At the r²SCAN level, a random alloy of Ba0.125Sr0.875Cu2O2 [I41/amd] shows a mean Ba–O NN distance of 2.79 angstrom and a mean Sr–O NN distance of 2.64 angstrom.
According to r2SCAN+rVV10, a configurationally random alloy of Cd0.371Mg0.629Se [No. 216] has a mean Cd–Se NN distance of 2.64 angstrom and a mean Mg–Se NN distance of 2.57 angstrom.
At the r²SCAN level, a random alloy of Mg0.5Zn0.5V2O6 [C2/m] shows a mean Mg–O NN distance of 2.13 angstrom and a mean Zn–O NN distance of 2.13 angstrom.
According to r²SCAN, a configurationally random alloy of Ta1.5V0.5GaC [No. 194] has a mean Ta–C NN distance of 2.16 angstrom and a mean V–C NN distance of 2.06 angstrom.
At the r2SCAN+U level, a configurationally random alloy of BaMo0.7Sn0.3(PO4)2 [No. 2] shows a mean Mo–O NN distance of 2.03 angstrom and a mean Sn–O NN distance of 2.04 angstrom.
At the r²SCAN level, a configurationally random alloy of Ga0.933Mo0.067As [No. 216] shows a mean Ga–As NN distance of 2.46 angstrom and a mean Mo–As NN distance of 2.47 angstrom.
According to r²SCAN, a configurationally random alloy of Cu2Mg0.25Mn0.75SiSe4 [No. 31] has a mean Mg–Se NN distance of 2.58 angstrom and a mean Mn–Se NN distance of 2.55 angstrom.
At the r2SCAN+rVV10 level, a configurationally random alloy of Nb3TeSe3 [No. 176] shows a mean Nb–Te NN distance of 2.82 angstrom and a mean Nb–Se NN distance of 2.68 angstrom.